Simulation summary

breakup of surface-bound HCHO into surface-bound CH2 and O fragments on (021)-oriented, Si-terminated C49 TiSi2 (crystal axes chosen so that a < c < b) by rev-vdW-DF2 (remark: this method missed its lab check; the surface itself rearranges) => intrinsic activation energy of the surface step, from the adsorbed reactant 0.56 eV
aqueous Si-Cl scission on post-halogen-etch Si (Si(SiH3)3-Cl cluster) with F⁻ as the attacking species, no further explicit waters, etchant at 1 mol/L, direct path with no adduct by LC-ωPBE-D3(BJ)/SMD//B3LYP-D4 (remark: this method missed its lab check; rough, as its top isn't a saddle; with so few waters the separated reactants lie too high, so the etchant seems too reactive) => Δ‡G at 25 °C (greatest increase from the reactants or any preceding local minimum) 25.2 kJ/mol, log10 k (Eyring, per bond, k in s⁻¹, 25 °C, 1 M etchant) 8.4
polar o-ZrO2 with 3.12% of the cations replaced by Mg and 1.56% of the O sites left vacant as compensation, (111) film at 0% biaxial strain, one quasi-random Zr31MgO63 cell, lowest unconstrained path found for polarization reversal in 32 formula units by HSE06 on r2SCAN+rVV10 geometries => computed E_g (at the transition state) 5.52 eV
gaseous Si(CH3)3(CH2SiH2CH2SiH2OCH3) by ωB97X-D3(BJ) => magnitude of the dipole moment 1.32 D
unpassivated, adsorbate-free Si(001) surface, 2×1, reaction AsH2C(CH3)3(g) → AsHC(CH3)3* + H* (dissociative adsorption; AsHC(CH3)3 goes to the Si atom and H to the Ge atom) at neighbouring atoms of two dimers in one row (bare Si and bare Ge), 2.36 nm² cell by r2SCAN+rVV10 (remark: not checked against measurements; a state with two lone dangling bonds may have a lower, spin-polarized form) => energy change on going from the separated reactants to the product -2.03 eV
dehydrated amorphous SiO2 with strained, exposed Si sites and 1.4 free OH/nm², C atom (bonded to H, O and C) of intact adsorbed MeCHO, coverage 0.69 per nm² by HSE06 ΔSCF on r2SCAN+rVV10 geometries (remark: its lab check passed, but had no case like this; one small patch, and a learned potential made the glass; the surface is metastable, as it has a lower form; at best metastable, as a reacted form is lower; less sure, as electrons probably drifted into a level that the hole pulls down) => C 1s XPS binding energy referred to the vacuum level of the surface before adsorption and calibrated to a single measured peak 295.30 eV
Cu (Fm-3m), In on Cu's site at the extrinsic stacking fault on (111) by r2SCAN (remark: this method missed its lab check) => Δγ per 1% of sites (dilute random solution estimate) -5.3 mJ/m²
solution-phase reaction CH3C(O)OOH + Ge(OH)(GeH3)2(SiH3) → CH3COOH + Ge(OH)(GeH3)(SiH3)(OGeH3) (solvent: water), undissociated molecules at 1 mol/L in pure water, no explicit solvent by ωB97M-V/SMD//B3LYP-D4 (remark: checked against only a few measurements) => reaction free energy at 25 °C -365.5 kJ/mol, electronic reaction energy ΔE -371.2 kJ/mol
N DB with two Si back bonds near the Si3N4/(001) Si interface, 0.1 Å into the amorphous Si3N4 from interface 1, total charge 0, reaction: N• + H2 → N-H + H by HISS + transition-state theory with a kT/h prefactor (remark: one path at one site in one model; the released atom ends up bonded, not free; a carrier stays in the bands, so the reacting atoms have another charge; not checked against measurements) => log₁₀ of the forward reaction rate (s⁻¹) including zero-point energy at 125 °C 4.4, log₁₀ of the forward reaction rate (s⁻¹) including zero-point energy at 400 °C 8.1, zero-point-corrected log10 of the reverse reaction rate in s⁻¹ at 125 °C -4.4, zero-point-corrected log10 of the reverse reaction rate in s⁻¹ at 400 °C 2.9
BN (F-43m), Fe on B's site by DD-RSH-CAM (remark: this method missed its lab check on levels) => full width at half maximum of the emission band at 300 K for hole capture at charge -1 0.60 eV
In2NSr4 (I4_1/amd, #141), r2SCAN structure by LAK + Boltzmann transport with a constant mean free path (remark: the same calculation in r2SCAN missed its lab check; so anisotropic that a polycrystal's value can lie far from the mean) => low-field Hall coefficient R_0 for H ∥ a at T = 295 K 19.8 ×10⁻¹⁰ m³/C, low-field ordinary Hall coefficient R_H at 295 K for B ∥ c 7.67 ×10⁻¹⁰ m³/C, ordinary Hall effect (OHE) coefficient averaged over orientations at 295 K (weak field, negative for electrons) 15.8 ×10⁻¹⁰ m³/C
8-cation-layer CeO2(110) slab (fluorite, Fm-3m) in vacuum, bare by r2SCAN+rVV10 (remark: not checked against measurements) => interlayer separation Δz between cation planes 1 and 2 (plane 1 at the surface, two-face average) 1.659 Å, interlayer separation Δz between cation planes 2 and 3 (plane 1 at the surface, two-face average) 2.051 Å, interlayer separation Δz between cation planes 3 and 4 (plane 1 at the surface, two-face average) 1.856 Å, interlayer separation Δz between cation planes 4 and 5 (plane 1 at the surface, two-face average) 1.966 Å
amorphous HfAl2O5, reaction Hf-O + HF → Hf-F + H-O of one molecule with one Hf-O bond, at one 2.12 Å bond picked as typical, with the attacked Hf bonded to 8 O, and the leaving O to 3 Hf at angles of 90° and 95° to the bond by r2SCAN on r2SCAN+rVV10 geometries (remark: the same calculation in r2SCAN+rVV10 missed its lab check on reaction energies; a learned potential made the glass; other bonds change too; the search is unsure in glasses with a metal; the molecule falls apart with no barrier) => reaction energy ΔE referenced to the isolated molecule and the bare glass, negative if favorable -0.26 eV
Ru(acac)3/W(110) (bare surface), coverage 0.67 per nm², intact by r2SCAN+rVV10 (remark: partly dissociated, with a bond stretched by over 18%; at best metastable, as a reacted form is lower in r2SCAN+rVV10) => shortest interfacial Ru-W bond, adsorbate Ru to substrate W 2.65 Å, shortest interfacial C-W bond, adsorbate C to substrate W 2.12 Å, shortest interfacial O-W bond, adsorbate O to substrate W 2.06 Å, largest adsorption-induced change in Ru-O bond length 0.991 Å, largest adsorption-induced change in C-O bond length 0.161 Å, largest change in C–C bond distance upon adsorption 0.082 Å
aqueous cleavage of the Si-O bond of SiF2-O in the ring SiF2O(SiH2O)3 (a cluster model of SiO2) by HF2⁻, 3 further explicit waters, etchant at 1 mol/L, associative path by r2SCAN-D4/SMD//B3LYP-D4 (remark: this method missed its lab check) => Δ‡G at 25 °C (greatest increase from the reactants or any preceding local minimum) 21.1 kJ/mol, log10 k (Eyring, per bond, k in s⁻¹, 25 °C, 1 M etchant) 9.1
Al(CH3)3 adsorbed on the Ni-precovered (22.4 nm⁻²), Al/Ni-terminated (110) surface of NiAl, 0.94 nm² cell by r2SCAN+rVV10//rev-vdW-DF2 (remark: the same calculation in rev-vdW-DF2 missed its lab check on clean surfaces; the surface itself rearranges; may include the slab's own magnetism; the program warned about an electronic state; the layer rearranges into a higher form than its reference, and a lower one may exist; an adsorbed state may be short-lived) => adsorbate binding energy (negative = attractive) -2.59 eV, adsorption energy difference from the bare surface (positive if weaker) -1.51 eV
c-diindium trioxide, Mo_i defect, in the growth that favours it most, with chemical potentials relative to the elements of -0.19 eV for Mo by r2SCAN with HSE06 band edges (remark: a lower state may be missing; an unsure finite-size correction; not checked against measurements) => ΔE_f(q = +5) with the Fermi energy at the VBM -6.73 eV, ΔE_f(q = +4) with the Fermi energy at the VBM -5.66 eV, ΔE_f(q = +3) with the Fermi energy at the VBM -4.23 eV
bare Ir(111) surface, surface Ir atom (bonded to 9 Ir, and to I of the adsorbate; level with the adsorbate-free surface's top heavy atom; one of 6 alike) beside reacted HfI4 (split into HfI3 (on Ir) and I (on Ir)), coverage 0.98 per nm² by r2SCAN on r2SCAN+rVV10 geometries (remark: other products may be lower) => ground-state Bader charge of Ir -0.06 e, Bader charge of Ir with the core hole (hole charge included) -0.21 e, initial-state ΔBE(Ir 4f7/2) range across like atoms (max − min) 0.09 eV
unsupported (001) nanosheet comprising 6 cationic layers of orthorhombic Pca21-ZrO2, polar axis c, at -3% biaxial strain, with 1 × (OH⁻ added on the positive face and H⁺ added on the negative face) per 25 Å² cell by LDA on r2SCAN+rVV10 geometries (remark: not checked against measurements; rough, as the bare film leaves this phase) => total-energy change per pair of compensating surface charges, relative to the bare film, with H2O consumed (negative if favored) -1.180 eV
titanium(III) nitride (Fm-3m, #225), in shear on (110) along [001], other stresses relaxed by RPBE => shear component of the Cauchy stress at an imposed shear strain of 21% 34.7 GPa, shear component of the Cauchy stress at an imposed shear strain of 24.5% 40.5 GPa, shear component of the Cauchy stress at an imposed shear strain of 28% 45.9 GPa
bare (001) surface of the monoclinic polymorph of HfO2, ordered monolayer of the sulfonic acid C8H18O3S (R-SO3H → RSO3* + H*, R = octyl, H* on a surface anion) by optB88-vdW on rev-vdW-DF2 geometries (remark: not checked against measurements; a small difference, which magnifies errors; at one density or more, includes a rearrangement of the surface) => reaction energy per additional molecule as coverage goes from 2.53 to 3.79 nm⁻² (negative if favourable) -3.8 eV
unsupported (001) nanosheet comprising 8 cationic layers of orthorhombic Pca21-Hf0.5Zr0.5O2, polar axis c, Hf and Zr in alternate planes, with 1 × (F⁻ added on the positive face and O replaced by F on the negative face) per 26 Å² cell by r2SCAN+rVV10 (remark: not checked against measurements) => ⟨M–F⟩ bond length of 2-coordinated F at the positive polar (P⁺) termination 2.28 Å, average Bader charge of 2-fold coordinated F on the positive polar surface -0.78 e, ⟨M–O⟩ bond length of 2-coordinated O at the positive polar (P⁺) termination 1.98 Å, average Bader charge of 2-fold coordinated O on the positive polar surface -1.27 e, ⟨M–O⟩ bond length of 4-coordinated O at the positive polar (P⁺) termination 2.19 Å, average Bader charge of 4-fold coordinated O on the positive polar surface -1.35 e
O_i defect in amorphous In-Ga-Zn oxide, cation ratio In:Ga:Zn = 1:1:4, at a site where it rests at charge 0 as a peroxide ion, with O bonded to Zn at 2.03 Å, Zn at 2.10 Å, Zn at 2.11 Å, and O bonded to Zn at 1.96 Å, In at 2.26 Å by r2SCAN (remark: a learned potential made the glass; not checked against measurements, and a related check on crystals missed; the RPA puts such levels lower in energy; one site in one model) => (0/2−) CTL below the CBM 0.55 eV
Ti-for-W substitution in amorphous W2N, mean over sites by r2SCAN (remark: not checked against measurements; a learned potential made the glass) => formation energy of the substitutional atom, bulk Ti and W references -1.14 eV
gas-phase dissociation Pd(allyl)⁺ → Pd + allyl⁺ by ωB97M-V//ωB97X-D3(BJ) (remark: not checked against measurements; unsure, as CCSD(T) disagrees) => energy of dissociation at 0 K 3.14 eV
SiHOCH3* → SiOCH3* + H* on the Si-terminated TaSi2(10-12) surface by harmonic transition-state theory on RPBE//rev-vdW-DF2 => log10 of the site-normalized backward rate constant in s⁻¹ at unit coverages, 300 °C 11.1
pseudomorphic Fe/Au(110), 2 monolayers by r2SCAN+rVV10 (remark: two layers have merged into one denser, buckled layer) => surface work function 4.49 eV, closest film–substrate contact to Au, first film layer 2.63 Å, Bader partial charge per atom in the first layer 0.24 e, abs(m_s) per atom in the topmost layer, Hirshfeld partitioning 3.13 μ_B, d-band center (ε_d) of the topmost layer relative to E_F -1.43 eV
amorphous phosphosilicate with a 1:8 phosphorus-to-silicon atom ratio (represented by Si32P4O74), reaction P-O + HCl → P-Cl + H-O of one molecule with one P-O bond, at one 1.56 Å bond picked as typical, with the attacked P bonded to 4 O, and the leaving O to 1 P and 1 Si at an angle of 144° to the bond by r2SCAN+rVV10 (remark: this method missed its lab check on reaction energies; the glass is a bond-switching model) => reaction energy ΔE referenced to the isolated molecule and the bare glass, negative if favorable 0.54 eV
O_i in low-density a-InGaZnO4 (ρ = 5.24 g/cm³), at a site where it rests at charge 0 as a peroxide ion, with O bonded to Ga at 1.93 Å, In at 2.14 Å, and O bonded to In at 2.24 Å, Zn at 2.31 Å, In at 2.31 Å by HISS (remark: a learned potential made the glass; not checked against measurements, and a related check on crystals missed; a single hole may be bound too weakly; one site in one model) => (0/−) CTL below the CBM 0.84 eV, (−/2−) CTL below the CBM 1.33 eV, acceptor ionization energy (0/−) 2.44 eV, (−/2−) CTL above the VBM 1.96 eV
t-phase HfO2 (space group P42/nmc) with 6.25 cation% Y and 6.25 cation% Nb, clamped to the polar phase's (001) plane at 0% biaxial strain, in its own lowest orientation, one quasi-random Hf28Y2Nb2O64 cell by r2SCAN (remark: the same calculation in r2SCAN+rVV10 missed its lab check; the tetragonal cell is distorted, and is tetragonal only on average) => mean static k value at fixed strain 44.0, out-of-plane static permittivity at fixed strain, fourfold axis in plane 52.8, lowest principal low-frequency permittivity at constant strain, electronic plus ionic 18.3, ε_2^S (static, ε_1^S ≤ ε_2^S ≤ ε_3^S, principal values) 47.5, highest principal static relative permittivity at constant strain 66.2
an adatom of Co on free-standing monolayer phosphorene by dielectric-dependent range-separated hybrid r2SCAN (remark: the same atoms are lower as another defect; such values missed their lab check) => (+/0) CTL above the VBM 1.05 eV, donor ionization energy (+/0) 1.10 eV, (+1/0) transition level referenced to vacuum -4.71 eV, acceptor ionization energy (0/−) 1.85 eV, (0/−) CTL below the CBM 0.30 eV, (0/-1) transition level referenced to vacuum -3.91 eV
H_i defect in amorphous In-Ga-Zn oxide, cation ratio In:Ga:Zn = 4:1:1, mean over O sites bonded to 3 In + 1 Ga by r2SCAN (remark: a learned potential made the glass; not checked against measurements) => ΔE relative to the O-site average, q = +1 0.17 eV